Calculated properties

PBEsol predicts that a single In adatom on Si(100)-(2×1), with one OH and one H on each dimer, and every OH on the same side of the row (remark: the same calculation in r2SCAN+rVV10 missed its lab check on barriers) has a minimum activation energy for surface diffusion by hopping of 0.411 eV and an Ed (hopping, second easiest direction) of 0.588 eV.
PBEsol predicts that a single Ti adatom on Pd(111) (remark: the same calculation in r2SCAN+rVV10 missed its lab check on barriers) has a minimum activation energy for surface diffusion by hopping of 0.179 eV.
RPBE gives an isolated P adatom on Ti(0001) (remark: the same calculation in r2SCAN+rVV10 missed its lab check on barriers) a minimum activation energy for surface diffusion by hopping of 0.111 eV.
r2SCAN+rVV10 predicts that an isolated Sn adatom on Hf(0001) (remark: this method missed its lab check on barriers; the slab's magnetism may be an artefact) has a minimum activation energy for surface diffusion by hopping of 0.191 eV.
PBEsol predicts that a single B adatom on W(100) (remark: the same calculation in r2SCAN+rVV10 missed its lab check on barriers) has a minimum activation energy for surface diffusion by hopping of 2.127 eV and an Ed (hopping, second easiest direction) of 2.135 eV.
HSE06//r2SCAN+rVV10 predicts that Ti adatom on clean anatase-TiO2(101), single-adatom limit (remark: the same calculation in r2SCAN+rVV10 missed its lab check on barriers; the adatom is metastable, as it's lower once it enters or rearranges the surface; it may sink or react before it hops; the program warned about an electronic state) has a minimum activation energy for surface diffusion by hopping of 1.805 eV.
RPBE gives a single N adatom on Ir(100) (remark: the same calculation in r2SCAN+rVV10 missed its lab check on barriers) a minimum activation energy for surface diffusion by hopping of 0.173 eV.
r2SCAN+rVV10 predicts that an isolated In adatom on Mo(211) (remark: this method missed its lab check on barriers; the slab's magnetism may be an artefact) has a minimum activation energy for surface diffusion by hopping of 0.279 eV and an Ed (hopping, second easiest direction) of 1.361 eV.
RPBE gives a single Ta adatom on Nb(100) (remark: the same calculation in r2SCAN+rVV10 missed its lab check on barriers) a minimum activation energy for surface diffusion by hopping of 0.925 eV.
RPBE gives a single W adatom on the Ta(110) surface whose outermost layer is one-quarter Mo (remark: not checked against measurements; the added element's arrangement is assumed) a minimum activation energy for surface diffusion by hopping of 1.273 eV and an exchange diffusion barrier with a surface atom of 1.860 eV.
r2SCAN+rVV10 gives a single Ti adatom on 3%-biaxially-tensile-strained monolayer MoS2 (remark: this method missed its lab check on barriers; may depend on the cell and k-mesh; functionals disagree on its spin) a minimum activation energy for surface diffusion by hopping of 0.409 eV.
rev-vdW-DF2 gives a lone niobium adatom on monolayer MoTe2 (remark: the same calculation in r2SCAN+rVV10 missed its lab check on barriers; a closer site of lower spin may have been missed; the adatom is metastable, as it's lower once it enters or rearranges the surface) a minimum activation energy for surface diffusion by hopping of 0.566 eV.
RPBE gives a single Mo adatom on the Cu(100) surface whose outermost layer is one-quarter Cr (remark: not checked against measurements; functionals disagree on its spin; the added element's arrangement is assumed) a minimum activation energy for surface diffusion by hopping of 1.003 eV and an Ed (hopping, second easiest direction) of 1.003 eV.
PBEsol predicts that a single Co adatom on Al(111) under 1.5% of biaxial tension (remark: not checked against measurements; the adatom is metastable, as it's lower once it enters or rearranges the surface; functionals disagree on its spin) has a minimum activation energy for surface diffusion by hopping of 0.484 eV.
r2SCAN+rVV10 gives an isolated Ti adatom on Pt(111) under 3% biaxial compressive strain (remark: not checked against measurements; the program warned about an electronic state) a minimum activation energy for surface diffusion by hopping of 0.162 eV.
RPBE predicts that a Ru self-adatom on Ru(0001) in the presence of 0.25 ML I (remark: not checked against measurements; functionals disagree on its spin; the added element's arrangement is assumed) has a minimum activation energy for surface diffusion by hopping of 0.437 eV.